| compound | case | method | remark | optical transition level for charge +2 → +1 above E_V of 4H-SiC [eV] | energy gained by relaxing the defect in charge state +1 from the geometry of charge state +2 [eV] | optical transition level for charge +1 → +2 above E_V of 4H-SiC [eV] | energy gained by relaxing the defect in charge state +2 from the geometry of charge state +1 [eV] | configuration-coordinate difference ΔQ between the +2 and +1 charge states [amu^½ Å] |
|---|---|---|---|---|---|---|---|---|
| Si vacancy near the SiO₂/4H-SiC(11̄00) interface | 5.6 Å into the 4H-SiC from interface 2, at a site bonded to 4 C | HSE | one site in one model; the defect moves or rebonds away from this site; this method missed its lab check | 1.64 | 0.36 | 0.91 | 0.37 | 0.8 |